crystal; space group; case; functional; remark; work function [eV]
ZrNiSi; I4/mmm; (001) surface, 6.5 Å film; vdW-DF-C09; -; 2.51
Ta10W; C2/m; (001) surface, 12.3 Å film; DFT-HSE06; -; 3.88
Nb1 S5 Se5 W4; -; freestanding sheet; DFT-r2SCAN; doubtful; 5.68
Mg2 Sr1 Zn2(100) slab; I4/mmm; 13.3 Å film; optB88-vdW; -; 3.49
Mo4 Ta2 Ti1 W2(100) slab; C2/m; 6.4 Å film; DFT-HSE06; -; 4.32
Nb1 Ta4(001) slab; I4/m; 9.8 Å film; r²SCAN+SOC; -; 3.69
Sb1 Te2 Ti2; R-3m; freestanding sheet, 3 layers; DFT (LDA); -; 5.02
RbTeF6; -; (11-20) film, about 8 Å thick (on the ordered crystal's own axes), with Br for the outermost F; SOGGA; -; 6.75
Hf3RhS6; R-3; (11-20) surface, 12.1 Å film; TM; -; 5.00
Ag1 Sc1 Y1 Zn1(110) slab; F-43m; 9.8 Å film; DFT-r2SCAN; -; 3.60
Rh3NiAl6; P3m1; (11-20) surface, 6.2 Å film; DFT-PBEsol; -; 4.72
Sb1 Y2(110) slab; Pnma; 7.6 Å film; AM05; -; 2.60